DFT results

HfPdCu2 (space group Pmmn) | r²SCAN | elastic constant (C44): 64.5 GPa | elastic constant (C55): 26.6 GPa | elastic constant (C66): 36.7 GPa
melilite-type Eu2Be2SiO7 | r²SCAN | effective density of valence states at 300 K: 6.4e+19 per cm³ | distance to the next valence band of its spin: 0.15 eV | distance to the valence top of the other spin: 0.67 eV
U4PSe3 (space group P2/m) | r²SCAN | states at the Fermi level per eV per atom of its element (U 6d): 0.30 | states at the Fermi level per eV per atom of its element (U 5f): 0.69 | states at the Fermi level per eV per atom of its element (P 3p): 0.039 | states at the Fermi level per eV per atom of its element (Se 4p): 0.049
Ca2Mg2Bi3 (space group C2/m) | r2SCAN+rVV10 | energy above hull: 25 meV/atom | cohesive energy: 2.98 eV/atom | density: 5.95 g/cm³ | formation energy with spin-orbit coupling: -0.718 eV/atom